## Ge (Fd-3m) doped with 0.781 at.% substitutional Bi (3.4×10²⁰ cm⁻³), neutral dopants on a regular lattice, r2SCAN cell of the dopant-free crystal, SOC off, L valley used for the CBM
TASK on r²SCAN geometries results
remark: not checked against measurements
dopant scattering potential for electrons (rms matrix element times cell volume, between states 0.96 Å⁻¹ apart and 0.02 eV from the band edge): 51 eV Å³